First-principles data

trigonal Be3CdZn2Te6 (P3m1) was studied in PET-OMat-S (machine-learned potential) (remark: without LO-TO splitting), where its highest-frequency Γ mode without LO–TO splitting equals 472 cm-1.